First-principles data

## BiO3Sc [P3m1]
LDA results
ΔE_f: -2.6 eV atom⁻¹

## HfO4Zr [Pc], -0.5% biaxial strain parallel to (001)
GGA-PBEsol results
longest O–X distance (X = first-shell neighbor): 2.234 Å
ε_zz (z normal to the (001) plane): 0.350 %